monoclinic MgAu5Ag2 in C2/m, #12, neutral Mg vacancy (V_Mg), relative to the pure elements, supercell of 32 atoms; r2SCAN+SOC (remark: doubtful: it includes the strain energy of another functional's geometry); formation energy E_f 2.04 eV
monoclinic CaIn2SnTe4 in P2/m, #10, neutral Te interstitial (Te_i), relative to the pure elements, supercell of 32 atoms; PET-MAD-S 1.6 (machine-learned potential); formation energy E_f 1.48 eV
triclinic InAl5P2As4 in P1, #1, neutral In on the Al site (In_Al) (site 4 of 5), relative to the pure elements, supercell of 24 atoms; LDA (remark: doubtful: it includes the strain energy of another functional's geometry); formation energy E_f 0.56 eV
HfTaSnSe6 in Cm, neutral H interstitial, 27-atom cell, from the pure elements; optB88-vdW (remark: doubtful: it includes the strain energy of another functional's geometry); formation energy E_f 0.45 eV